DFT results

crystal & symmetry & theory & calculated bandgap energy [eV] \\
\hline
tetragonal NiPd$_2$Hg & P4/mmm & DFT-r2SCAN & 0.0 \\